DFT results

r2SCAN on HSE06 geometries predicts that Ta on Sn's site next to a vacancy of Sn in rutile SnO2 (P42/mnm) (charge -2, spin 1/2, about C1 symmetry, nucleus: Sn with 6 O at 1.93 to 2.12 Å, 2.1 Å from the atom with the most spin) (remark: the isotropic part lacks core polarization) has an isotropic ¹¹⁹Sn hyperfine coupling a of 173 MHz and an axial ¹¹⁹Sn hyperfine coupling b (A∥ = a + 2b) of 6.10 MHz.